Al vacancy near the interface of a SiO2 layer on the polar faces of Al0.25Ga0.75N, Al0.25Ga0.75N side of interface 1 (metal face (0001), against SiO2), 3.1 Å deep, coordinated by 4 N by hybrid DFT (HSE06) (remark: one site in one model; not converged with the cell's size; this method missed its lab check) -> Et − Ev (-1/-2), Al0.25Ga0.75N 1.87 eV, thermodynamic transition level (-1/-2), energy below the conduction band edge of Al0.25Ga0.75N 1.85 eV, thermodynamic charge-state transition energy (-1/-2) measured from the valence band top of amorphous SiO2 2.81 eV, energy from the -1/-2 transition level up to the amorphous SiO2 CBM 4.66 eV
Al vacancy near the interface of a Si3N4 layer on the polar faces of Al0.25Ga0.75N, Al0.25Ga0.75N side of interface 1 (metal face (0001), against Si3N4), 5.8 Å deep, coordinated by 4 N by hybrid DFT (HSE06) (remark: one site in one model; the defect moves or rebonds away from this site; this method missed its lab check) -> Et − Ev (+4/+3), Al0.25Ga0.75N 0.10 eV, thermodynamic transition level (+4/+3), energy below the conduction band edge of Al0.25Ga0.75N 3.62 eV, thermodynamic charge-state transition energy (+4/+3) measured from the valence band top of amorphous Si3N4 -0.73 eV, energy from the +4/+3 transition level up to the amorphous Si3N4 CBM 5.17 eV, Et − Ev (+3/0), Al0.25Ga0.75N 1.09 eV, thermodynamic transition level (+3/0), energy below the conduction band edge of Al0.25Ga0.75N 2.64 eV